Calculations on Co impurity at the hcp Ru (20-21)[1-210] symmetric tilt GB (solute coverage of 1.39 nm⁻²) with RPBE (remark: the same calculation in r2SCAN missed its lab check) yield a segregation energy from its most stable site in bulk Ru (negative if bound) (most stable site) of -0.29 eV.